amorphous In-Ga-Zn-O (In:Ga:Zn = 1:3:2), O atom (bonded to 1 In, 1 Ga and 2 Zn; 3.71 Å from the defect) at an O vacancy holding one H (charge +1; as H on metal; the missing O was bonded to 1 In, 1 Ga and 2 Zn; nearest metals Ga at 1.8 Å, Zn at 1.9 Å, In at 2.4 Å, Zn at 2.6 Å and Ga at 3.6 Å) | r2SCAN (remark: not checked against measurements; a learned potential made the glass; without the cell's charged background, about 0.2 eV higher per unit of positive charge; with the core hole its sign may differ) | O 1s binding energy shift in the initial-state approximation, relative to the O mean in the pristine film 0.40 eV | O 1s BE shift (initial state only, same atom, defective minus pristine) 0.14 eV
amorphous gallium zinc oxide (Ga:Zn = 5:1 in atomic ratio) with interstitial chlorine, charge -1, as a chloride ion, with Cl bonded to Ga at 2.30 Å, Zn at 2.33 Å, Zn at 2.81 Å | r2SCAN (remark: a learned potential made the glass) | largest harmonic vibrational wavenumber with only the defect atoms free to move 276 cm⁻¹ | net Bader charge of that chlorine atom -0.62 e
initially bare bixbyite In2O3(111), after adsorbing 1.7 HF per nm², 1.78 nm² cell | r2SCAN+rVV10 | vacuum potential energy step change from the unmodified surface, relative to the deep-slab potential -0.34 eV
the aqueous cleavage of the Ge-O bond of Ge(OH)3-OGe(OH)3 (a cluster model of GeO2) by OH⁻, 3 further explicit waters, etchant at 1 mol/L, associative path | PBE0-D3(BJ)/SMD//B3LYP-D4 (remark: this method missed its lab check; the change with temperature is unreliable) | base-10 logarithm of the per-bond Eyring rate in s⁻¹ at 80 °C and an etchant concentration of 1 mol L⁻¹ 7.2
β-Si3N4(0001) surface with 6.0 NH2 groups and 6.0 NH groups per nm², etch step (*N)2GeF2 + HCl(g) → (*N)GeClF2 + *NH (HCl breaking the Ge-N back bond; once the site has reacted with 1 HF; Ge in place of the reacting Si atom; the site also has a dative bond to *NH2), lateral cell size: 1.50 nm² | r2SCAN+rVV10 (remark: a lower adsorbed state, with the proton already passed, may exist; a proton is already shared or passed in the adsorbed state) | ΔE_ZPE of adsorption into the pre-reaction state 0.12 eV
the gas-phase reaction AlMe2Ph → AlMe2 + Ph | a collision-limit estimate on ωB97M-V//PBE0-D3(BJ) (remark: not checked against measurements) | upper limit of log10 k∞ (k∞ in s⁻¹) at 200 °C -25.5 | upper limit of log10 k∞ (k∞ in s⁻¹) at 300 °C -17.7 | upper limit of log10 k∞ (k∞ in s⁻¹) at 400 °C -12.3
O at an interstitial site of the Σ5 (310)[001] symmetrical tilt boundary in CsCl-structured IrAl, A = 0.85 nm² per solute | r2SCAN (remark: not checked against measurements) | segregation energy at the most stable site, relative to an interstitial site in bulk IrAl (negative = favourable) -3.22 eV
Si(110) with all other surface sites terminated by H, reaction CH3* + H* → CH4(g) (recombinative desorption) at two top atoms that surface each other across a trough (Si-CH3 and Ge-H), computational cell spanning 1.25 nm^2 | r2SCAN+rVV10 | zero-point correction to the activation barrier (from the start of the path) -0.07 eV | zero-point correction to the reaction energy (to the separated products) 0.01 eV
bare Pt(111) slab, reaction MoCl5 → MoCl4* + Cl* at a full inhibitor layer of acetylacetone (enol) (bound by Hacac → C5H7O2* + ½ H2; 2.4 per nm²), less one molecule per cell,, 1.67 nm² periodic slab model | r2SCAN+rVV10 | partial charge of the reacting Mo atom at the transition state from Bader analysis 1.70 e | partial charge of the reacting Cl atom at the transition state from Bader analysis -0.38 e
isolated neutral Cl–Ni atom pair, lowest state found, referenced to the free atoms | scalar-relativistic ωB97M-V (remark: not checked against measurements) | interatomic potential at 0.5 Å 911.2 eV | interatomic potential at 0.6 Å 511.3 eV | interatomic potential at 0.7 Å 278.2 eV | interatomic potential at 0.8 Å 156.8 eV | interatomic potential at 0.9 Å 92.77 eV | interatomic potential at 1 Å 57.13 eV
gaseous Ni(CO)2(PF3), name: dicarbonyl(trifluorophosphine)nickel | r2SCAN-D4//ωB97X-D3(BJ) (remark: not checked against measurements; the double hybrid and the other functionals disagree) | VIE 8.98 eV | adiabatic ionization energy (AIE) 8.47 eV
Si–C bond-breaking reaction of Si(OH)3-CH2CH2SiH3 (a cluster modeling SiC or SiCO) with HF2⁻ in water, 3 further explicit waters, etchant at 1 mol/L, an alternative to the lowest path found, dissociative path | PBE0-D3(BJ)/SMD//B3LYP-D4 (remark: this method missed its lab check; the vibrations don't confirm a saddle) | largest free energy barrier at 25 °C measured from the reactants or any preceding minimum 176.0 kJ mol⁻¹
Mo(110) (bare) against a-Si3N4 terminated by NH2 at 4.3 per nm² and NH at 4.3 per nm², initial uptake of Mo(CO)6 after the inhibitor acetylacetone (enol) (100 Pa; a layer with a one-molecule gap in each cell wherever it stays), partial pressure of the precursor: 10 Pa | transition-state theory on optB88-vdW//r2SCAN+rVV10 (no better than guessing on published processes) (remark: r2SCAN+rVV10 missed its lab check on sticking probabilities; first steps on ideal surfaces, not a film's selectivity; one patch of a glass that a learned potential made; the slab has a lower form; this approach missed its lab check on selectivity; uptake on Mo(110) is rough) | log10[uptake rate on Mo(110) / uptake rate on Si3N4] at 150 °C 9.2 | log10[uptake rate on Mo(110) / uptake rate on Si3N4] at 250 °C 7.6 | log10[uptake rate on Mo(110) / uptake rate on Si3N4] at 350 °C 6.0
the gas-phase ion-pair formation e⁻ + PFCl2 → PFCl⁺ + Cl⁻ + e⁻ | PBE0-D3(BJ)//ωB97X-D3(BJ) (remark: not checked against measurements) | thermodynamic energy threshold E_thr at 0 K 8.75 eV
trilayer MoS2–WS2–MoS2 stacked AbA–BcB–AbA from the bottom up, site order bottom to top, uppercase = anion, coherently strained layers | LDA (remark: not checked against measurements) | VB edge position relative to E_vac on the upper side -5.370 eV | CB edge position vs. top vacuum level -4.405 eV
N on O's site in amorphous In-Ga oxide (In:Ga = 1:1), at an O site originally bonded to Ga at 1.82 Å, In at 2.03 Å, Ga at 2.11 Å, Fermi level at the conduction band minimum, against ½N2 and ½O2 | HISS (remark: a learned potential made the glass; not checked against measurements, and a related check on crystals missed; one site in one model; includes a lasting rearrangement of the glass) | energy of formation for charge state -1 3.37 eV
amorphous In-Ga-Zn oxide (In:Ga:Zn = 2:1:2), O atom (bonded to 1 Ga and 3 Zn; 2.88 Å from the defect) at an O vacancy holding one H (charge -1; as H on metal; the missing O was bonded to 1 In, 1 Ga and 2 Zn; nearest metals Ga at 1.5 Å, In at 1.9 Å, Zn at 2.2 Å, In at 3.0 Å and In at 3.6 Å) | r2SCAN (remark: such values missed their lab check; a learned potential made the glass; metals trap two of the electrons, and in HSE06 such forms are almost never as stable as charge +1) | ¹⁷O C_Q -2.78 MHz | quadrupolar asymmetry 0.81
bare Mo(110) slab, reaction MoOF4 → MoOF3* + F* at a full inhibitor layer of (dimethylamino)trimethylsilane (bound by SiMe3(NMe2) → SiC5H14N* + ½ H2; 2.0 per nm²), 1.54 nm² periodic slab model | r2SCAN+rVV10 (remark: the inhibitors move aside, over an unknown barrier) | shorter of the two reacting Mo-F distances at the TS 2.19 angstrom | longer of the two Mo-F distances involved in the reaction at the transition state 2.62 angstrom | distance between the two reacting molybdenum atoms at the transition state 3.11 angstrom
*CH3N(CH2)CH2 → *CH3N(CH)CH2 + *H on the Al/Rh-terminated RhAl(110) facet | r2SCAN+rVV10//rev-vdW-DF2 (remark: not checked against measurements) | surface reaction energy ΔE, each adsorbate in its own cell 0.03 eV
clean surface of amorphous HfO2, etch step NF3(g) → 2 F (each on 1 Hf) + NF (on 1 O) (NF3 breaking its N-F bond), in-plane supercell area: 1.19 nm2 | r2SCAN+rVV10 (remark: one patch of a glass that a learned potential made) | F-N separation at the saddle point (bond broken in the reaction) 1.67 angstrom | lower bound on the imaginary frequency of the transition state 96 cm⁻¹
rutile TiO2 with 2 Ti replaced by Al and 1 oxygen vacancy in a supercell of 8 formula units, (001) film, biaxial strain η = -2%, minimum-energy configuration among those sampled, Cm space group, ideal rutile coordinates with a ≤ b, single domain, strain-clamped, at 0 K | PBEsol (remark: the same calculation in r2SCAN+rVV10 missed its lab check; r2SCAN+rVV10 missed a lab check of how strain shifts anatase's soft mode; undoped rutile TiO2 comes out much too soft) | induced OOP polarization at 1 MV/cm (dielectrically softer sense) 6.55 μC/cm² | dielectric energy storage density under 1 MV/cm perpendicular to the film for the softer field sign 3.30 J/cm³
cleavage of the SiF2–O bond in gas-phase SiOF2 | r2SCAN-D4//ωB97X-D3(BJ) (remark: not checked against measurements) | bond dissociation energy at 0 K 5.42 eV
the (41-54) twin boundary in WC-type MoP | PBEsol (remark: not checked against measurements) | W_sep 3.10 J/m^2
dried amorphous SiO2, with strained, exposed Si and 1.4 free OH per nm², reaction SnCl4 → SnCl3* + Cl*, 1.45 nm² cell | ωB97M-V//r2SCAN+rVV10 with a CCSD(T) cluster correction (remark: not checked against measurements; one patch of a glass that a learned potential made; the slab has a lower form) | final-state energy with products adsorbed, relative to reactants at infinite separation -1.30 eV